First-principles data

Formula & Space group & Functional & ρ_calc [g/cm3] & Energy above the lowest-energy combination of other phases [meV per atom] & E_coh per atom [eV per atom] \\
\hline
Li2ZnCl4 & Fd-3m & DFT-r2SCAN & 2.67 & -4 & 3.18 \\